[HISS] an O vacancy near the interface of monoclinic ZrO2(001) on amorphous SiO2, 0.6 Å into the amorphous SiO2 from interface 1, at a site bonded to 1 Si + 1 Zr (remark: one site in one model; the same calculation in HSE06 missed its lab check): ε(+2/0) − E_VBM (monoclinic ZrO2) = 4.88 eV, ε(0/-1) − E_VBM (monoclinic ZrO2) = 5.56 eV